First-principles data

With r2SCAN, we obtain for a neutral Au vacancy (10-fold site) in MgAu5As in P4/mmm (28-atom cell, from the pure elements) an E_f of 0.35 eV. With LDA, we obtain for a neutral Ga vacancy (site 3 of 3) in In4Ga3AlSe8 in P-42m (32-atom cell, from the pure elements) (remark: doubtful: it includes the strain energy of another functional's geometry) an E_f of 3.38 eV. Calculations on the neutral point defect Alᵢ in AlGa₅Sb₆ in Pm (vs. pure elements, 24 atoms/cell) with r2SCAN+SOC (remark: doubtful: it includes the strain energy of another functional's geometry) yield an E_f of 1.96 eV. With PBEsol, we obtain for the neutral point defect V_{Ni} in NiTaGe in P6̄2m (vs. pure elements, 27 atoms/cell) an E_f of 1.38 eV. With optPBE-vdW, we obtain for the neutral point defect Cd_{Zn} (site 2 of 2) in Zn₂CdBeS₄ in R3m (vs. pure elements, 32 atoms/cell) (remark: doubtful: it includes the strain energy of another functional's geometry) an E_f of 0.85 eV. With PET-MAD-S 1.6 (machine-learned potential), we obtain for the neutral point defect Hᵢ in Cu₆YGe₂ in P4/mmm (vs. pure elements, 36 atoms/cell) an E_f of 0.29 eV. Calculations on the neutral point defect V_{Al} in Al₂CoTa in P4/mmm (vs. pure elements, 32 atoms/cell) with MS1 (remark: doubtful: it includes the strain energy of another functional's geometry) yield an E_f of 3.16 eV. With r2SCAN, we obtain for the neutral point defect Sr_{Nb} in Nb₄Sr₃O₁₂ in Im3̄ (vs. pure elements, 38 atoms/cell) (remark: doubtful) an E_f of 1.24 eV. With r2SCAN, we obtain for a neutral Mo interstitial in MoPt2Si3 in Pmc21 (24-atom cell, from the pure elements) an E_f of 4.45 eV. Calculations on the neutral point defect Cl_{Pd} in PdSe₆Cl₂ in P2₁/c (vs. pure elements, 36 atoms/cell) with rVV10 yield an E_f of 1.50 eV. With PBEsol+D3(BJ), we obtain for a neutral O vacancy (5-fold site) in KLiMgO2 in C2/m (30-atom cell, from the pure elements) (remark: doubtful: it includes the strain energy of another functional's geometry) an E_f of 6.61 eV. Calculations on the neutral point defect V_{Sb} in Bi₂Sr₄Sb in I4̄2d (vs. pure elements, 28 atoms/cell) with HSE06 (remark: doubtful: it includes the strain energy of another functional's geometry) yield an E_f of 0.32 eV.